DFT results

Mg₆Pd₅Bi (Immm) | r²SCAN | DOS at E_F with SOC: 0.30 per eV per atom
Ag2IrCl8 (C2/m) | r2SCAN+rVV10 | heat of formation: -0.54 eV/atom